Simulation summary

Task: estimate the PBEsol+DMFT result for the (101) face of tetragonal Co4 Pt3 [I4/mmm] (7.9 Å film).
Answer: maximum long-time d-shell magnetic moment in the paramagnetic phase 1.682 μB, max. d-shell μ_inst 1.929 μB and quasiparticle mass enhancement 3.413

Q: What does DFT (PBEsol) give for the (010) face of orthorhombic Al1 Ca1 Ni1 [Pbcm] (15.0 Å film)?
A: The electronic DOS in a window of about ±0.2 eV centered on the Fermi energy is 0.569 states/eV per atom.